DFT results

- reaction Mo(CH2CHCH2)Cp(CO)2* → Mo(CH2CHCH2)Cp(CO)* + CO* on Mo(111): RPBE//rev-vdW-DF2 (remark: this method puts whole depositions too far uphill; an adsorbate's ring lies on the surface, and has nearly left its metal) reaction energy E_rxn, non-interacting separate adsorbates -0.38 eV